[r²SCAN] W GB diffusion in fcc Ir (along the Σ3(112)[1-10] STGB) (remark: this method missed its lab check): Q = E_f + E_m along [1-10] (E_f = 0 if no defect must form) = 3.51 eV, Q = E_f + E_m along [11-1] (E_f = 0 if no defect must form) = 3.65 eV, activation energy in the easiest direction minus the bulk value = -1.35 eV, activation enthalpy of s·δ·D_gb relative to volume diffusion, lowest-energy direction = -1.40 eV
[r²SCAN on HSE06 geometries] m-HfO2, Os-on-Hf substitution (Os_Hf), charge 0, spin 1, about C1 symmetry, nucleus: O with 3 Hf at 2.07 to 2.13 Å, 2.71 Å from the atom with the most spin: eQV_zz/h at the ¹⁷O nucleus = 1.41 MHz, ∫(ρ↑ − ρ↓) dV over the atom's Voronoi cell = 0.051 electrons
[RPBE on r²SCAN geometries] Al in Fm-3m, Os migration by the vacancy mechanism, on Al's site, paired with a vacancy of Al (remark: the same calculation in r2SCAN missed its lab check on differences between solutes): diffusion activation energy at the equilibrium vacancy concentration = 2.55 eV, diffusion activation energy at constant vacancy concentration = 2.00 eV
[ωB97M-V/SMD//B3LYP-D4] the aqueous cleavage of the Ti-O bond of Ti(OH)F2-OTi(OH)3 (a cluster model of TiO2) by OH⁻, 3 further explicit waters, etchant at 1 mol/L, hydrolysis (remark: this method missed its lab check; the metal has fewer neighbors than in many solids, so may react far more easily than its film; the metal may hold too few waters; ωB97M-V's barriers on metals are below measured ones; forms with a further bridge, which can be much lower, were left out): ΔG‡(25 °C, largest rise from reactants or any earlier minimum) = 37.3 kJ/mol, log₁₀(k_TST/s⁻¹) per bond (25 °C, [etchant] = 1 M) = 6.3
[PBEsol ΔSCF on HSE06 geometries] Al2O3 on GaN(0001), added F atom (bonded to 1 Ga at 1.92 Å and 1 Al at 1.97 Å with an angle of 92°; 0.2 Å into the amorphous Al2O3 from the interface at the Ga face (0001) of GaN) at an N vacancy with added 2 F (charge +1; 1.1 Å into the GaN from the interface at the Ga face (0001) of GaN) in a stack (remark: atoms' shifts narrowly missed their lab check; one small model of the interface; the glass has partly ordered; includes a wider rearrangement of the stack): F 1s line position on the binding-energy scale (GaN VBM at zero, calibrated to one measured line) = 684.84 eV
[DD-RSH-CAM] tetragonal InAlP2 in #115, Re-on-In substitution (Re_In) (remark: spin-orbit coupling matters here, and is left out; less sure for a partly filled d or f shell): (0/+1) donor level above the valence band = 0.85 eV, (0/+1) donor level below the conduction band = 1.53 eV, (−1/0) acceptor level above the valence band = 1.98 eV, (−1/0) acceptor level below the conduction band = 0.39 eV
[rev-vdW-DF2] reaction Ni(Me-amd)2* → Ni(CH3NC(CH3)NCH2)(Me-amd)* + H* on Al/Ni-terminated NiAl(110) precovered with 11.0 H per nm², 1.64 nm² cell, Me-amd: N,N'-dimethylacetamidinate (remark: this method missed its lab check on clean surfaces' barriers): intrinsic activation energy of the surface step, from the adsorbed reactant = 1.91 eV, apparent activation barrier, referenced to the gas-phase reactant = -1.43 eV
[r²SCAN+rVV10] amorphous InGaZnO4 surface carrying 6.9 × 10¹⁴ OH/cm², loss peak (mostly the O-H stretch of OH bonded to Ga) in the infrared difference spectrum (after less before, reacting groups only, field normal to the surface, 20 cm-1 line width) of the step O-H* + O-SiH3* → (O)2SiH2* + H2 (earlier: SiH3(NiPr2) binds at O-H and loses NiPr2 as HNiPr2), 1.2 nm² per periodic cell (remark: such values missed their lab check in r2SCAN+rVV10; one small patch, and a learned potential made the glass; the product may have lower forms): harm. freq. = 3804 cm^-1
[r²SCAN+rVV10//rev-vdW-DF2] dissociation of adsorbed HCHO into adsorbed HCO and H on Rh(111) with 1.9 preadsorbed Cp ligands per nm², slab cell with a surface area of 1.57 nm² (remark: not checked against measurements; the slab's lower magnetic state isn't used): Δ_rE for separately adsorbed species = -0.60 eV
[LC-ωPBE-D3(BJ)/SMD//B3LYP-D4] cleavage of the Hf-O bond in Hf(OH)3-OSi(OH)3 (a model cluster for Hf silicate) by aqueous HF, with 3 extra explicit water molecules and 1 M etchant, route where the new group first attaches to the metal (remark: this method missed its lab check; the metal has fewer neighbors than in many solids, so may react far more easily than its film; the metal may hold too few waters; ωB97M-V's barriers on metals are below measured ones; forms with a further bridge, which can be much lower, were left out): log₁₀(k_TST/s⁻¹) per bond (25 °C, [etchant] = 1 M) = 2.6
[r²SCAN] amorphous In-Ga-Zn oxide (In:Ga:Zn = 10:1:1), O atom (bonded to 3 In and 1 Ga; to 2 In and 1 Ga without the defect; 3.03 Å from the defect) at interstitial H (charge +1; as a hydroxyl; nearest metals Ga at 2.4 Å, In at 2.6 Å, In at 2.8 Å, In at 2.9 Å and Zn at 3.2 Å) (remark: not checked against measurements; a learned potential made the glass; includes a lasting rearrangement of the glass; without the cell's charged background, about 0.2 eV higher per unit of positive charge; with the core hole its sign may differ): initial-state O 1s binding energy relative to the average for oxygen in the defect-free film = 0.65 eV, initial-state contribution to the O 1s binding energy shift, referenced to the same atom with no defect present = 0.80 eV
[r²SCAN+rVV10 on rescaled r²SCAN geometries] cubic TiC in #225, bound N–vacancy pair, with the vacancy on the C site,, N coordinated by 6 Ti, vacancy formation energy included, N from NH3 releasing H2, removed C referenced to elemental C (remark: not checked against measurements): dissolution energy neglecting zero-point vibrations = -1.37 eV, dissolution energy with r2SCAN zero-point correction = -1.79 eV
[PBEsol on r²SCAN geometries] substitutional Li on the Ni site in amorphous Ni50Ta50, unweighted average over sites (remark: not checked against measurements; a learned potential made the glass; only 2 sites gave a value; sites were chosen for an easy hop of the host's atom): impurity–vacancy binding energy with a neighboring V_Ni (positive values mean attraction) = -0.22 eV
[binary-encounter-Bethe (BEB) theory on G0W0 levels//ωB97X-D3(BJ)] gaseous PdCl2(cod), name: dichloro(1,5-cyclooctadiene)palladium (remark: not checked against measurements): maximum total ionisation cross section by electron impact = 34.1 Å², electron energy at the peak of the ionisation cross section = 72 eV
[r²SCAN ΔSCF on r²SCAN+rVV10 geometries] uncovered (111) face of CoSi2 with a terminal silicon–cobalt–silicon trilayer, Cl atom (in Cl3Nb; bonded to Nb) of reacted NbCl5 (split into Cl3Nb (on Co and Si) and 2 × Cl (on Si)), coverage = 0.91/nm2 (remark: not checked against measurements; other products may be lower): ΔE_B(Cl 2p3/2) + Φ(adsorbate-free surface), relative to the average over 5 Cl bonded to Nb in gaseous NbCl5 = -2.91 eV, initial-state part of the Cl 2p3/2 shift (relative to Cl bonded to Nb in gaseous NbCl5, a mean over 5 such atoms, after adding the adsorbate-free surface's work function) = -0.89 eV, final-state (screening) part of the Cl 2p3/2 shift (relative to Cl bonded to Nb in gaseous NbCl5, a mean over 5 such atoms, after adding the adsorbate-free surface's work function) = -2.02 eV
[GGA-PBEsol] (001) face of silicon (2×1 structure, rest of the surface covered with H), band of the Ge-Si stretch of SiH3 bonded to Ge (one mode per cell) at the reacting site after the step SiH3Cl(g) → SiH3* + Cl* (at the two atoms of one dimer (bare Ge and bare Ge)), 2.4 nm² per periodic cell (remark: the product may have lower forms): harm. freq. = 342 cm^-1